DFT results

At the PBEsol level, rhombohedral LiH₃N₃C₃Se₃Cl (R3m) shows a volume of 17.9 Å^3/atom.
According to PBE0-1/3, triclinic C₂H₆N₁₀S₂ (P1̄) (+1% biaxial (001) strain at constant perpendicular cell length) has a calculated band gap of 4.82 eV.
According to HSE06, tetragonal LaAu₂Si₂ (P4/nmm) has an enthalpy of formation of -0.66 eV per atom.
At the r2SCAN+rVV10 level, monoclinic InAl₂NAsP (Pm) shows a calculated band gap of 0.00 eV.
According to PBEsol, Sc3Cu2Cd (P4/mmm) has a volume of 18.0 Å^3/atom.
At the r2SCAN level, tetragonal CsBe₄As₃ (P4/mmm) (uniaxial [001] strain of -1.5%) shows a me* of 0.35 m0.
At the HISS level, tetragonal In₄BiTe₃ (I4/mmm) shows a density of electronic states g(E) within roughly 0.2 eV on either side of the Fermi level of 0.320 states/eV per atom.
At the r2SCAN+D4 level, monoclinic H₃PO₄ (Cm) (2 GPa) shows a me* of 0.49 m0.
At the r2SCAN level, cubic LiNbIrTl (F4̄3m) (fixed LiNbIrAl cell) shows a me* of 0.36 m0.
At the PET-OMat-S (machine-learned potential) level, MnCo2In (Fm-3m) shows a lowest optical-branch frequency at the BZ center (negative for an imaginary mode) of 192.2 cm^-1.
According to rMGGAC, orthorhombic CsMg₂Cd₂As₃ (Pmmm) has a calculated band gap of 1.52 eV.
At the vdW-DF2 level, monoclinic ZnN₆ (C2) (4 GPa) shows a reciprocal of the direction-averaged inverse hole effective mass of 3.113 m0 and a median of the energy distribution of optical transitions of 5.644 eV.